Simulation summary

gallium aluminum antimonide GaAl5Sb6 (space group Pmm2), neutral V(Sb) defect (site 4 of 4), 48-atom cell, chemical potentials of the pure elements
functional: LDA
remark: doubtful: it includes the strain energy of another functional's geometry
formation enthalpy: 3.53 eV